DFT results

formula & space group & system & experimental value & theory & remark & result \\
\hline
Hf$_2$Nb$_3$N$_5$ & R$\bar{3}$m & - & - & PET-OMAD-S (machine-learned potential) & - & Voigt–Reuss–Hill shear modulus 150.1 GPa; Hill-averaged Young's modulus 382.1 GPa; elastic stiffness c11 465.0 GPa; elastic stiffness c12 156.2 GPa; elastic stiffness c13 217.3 GPa; elastic stiffness c33 416.8 GPa \\
Ba2TiSnO6 & Fm-3m & at 6 GPa & - & r2SCAN & - & cell length a 8.043 Å; D$_{calc}$ 6.858 g/cm^3; ⟨d$_{NN}$⟩ 2.149 Å \\
Zr7C3N4 & C2/m & - & - & PBE & - & minimum first-shell distance around N 2.306 Å; first-shell N bond distance (max.) 2.350 Å \\
CoPd2NiGe4 & Pm & +2% biaxial strain in the (001) plane, other dimensions held & - & PBEsol & - & ⟨d$_{NN}$⟩ 2.419 Å; minimum first-shell distance around Co 2.408 Å; first-shell Co bond distance (max.) 2.979 Å \\
Co$_2$InCrO$_5$ & P6$_3$/mmc & - & - & PBE+U & - & cell length a 3.406 Å; lattice parameter c 22.54 Å \\
cubic titanium carbide & - & at 12 gigapascals & - & PBEsol & - & DOS within ~0.2 eV of E$_F$ 0.146 states/eV per atom \\
wurtzite zinc selenide & - & - & band gap 2.8 eV (wurtzite, 300 K, direct) & GW (G0W0 from PBEsol) & - & calculated bandgap energy 2.37 eV \\
LuGaO$_3$ & P6$_3$/mmc & (0001) biaxial strain, ε = +0.5% & - & PBEsol & - & strain along the (0001) plane normal -0.579 % \\
h-boron nitride & - & uniaxial strain ∥ [1$\bar{1}$00]: -1% & - & LDA & doubtful & hole effective mass m$_h$* harmonically averaged over directions 0.900 mₑ \\
CaAl2Si2-type BaMg$_2$As$_2$ & P$\bar{3}$m1 & - & - & MACE-MPA-0 (machine-learned potential) & - & Voigt–Reuss–Hill shear modulus 31.64 GPa; Hill-averaged Young's modulus 78.67 GPa; elastic stiffness c11 91.78 GPa; elastic stiffness c12 32.17 GPa; elastic stiffness c13 32.11 GPa; elastic stiffness c33 83.68 GPa \\
ordered InAs$_{0.625}$Sb$_{0.375}$ & Pm & (100) biaxial strain, ε = +1.5% & - & PBE & - & strain energy per atom 3.759 meV atom⁻¹; half-trace of the in-plane stress tensor (compression negative) 1.215 GPa \\
RbSnBr3 & Pm-3m & - & - & PBEsol & - & mean atomic volume 38.1 Å3/atom \\